Computed values

## cubic AlIn (#227)
PBEsol results
volume: 21.6 Å³ per atom

## cubic Al₄Ru₃Co (#229)
PET-OMAD-S (machine-learned potential) results
volume: 12.7 Å³ per atom